First-principles data

| crystal | space group | case | functional | remark | eigenvalue of the ¹³⁹La hyperfine interaction tensor with the smallest absolute value [MHz] | intermediate-magnitude principal value of the ¹³⁹La hyperfine tensor [MHz] | lanthanum-139 principal hyperfine constant A_zz (largest in magnitude) [MHz] |
|---|---|---|---|---|---|---|---|
| hexagonal La2O3 | P-3m1 | N on O's site next to a vacancy of La, charge +1, spin 1/2, on the O site with 4 La at a mean 2.39 Å, about C1 symmetry, nucleus: La with 7 O at 2.35 to 2.68 Å and 1 N at 3.24 Å, 3.24 Å from the atom with the most spin | hybrid DFT (HSE06) | the isotropic part lacks core polarization | 0.46 | -2.41 | -3.40 |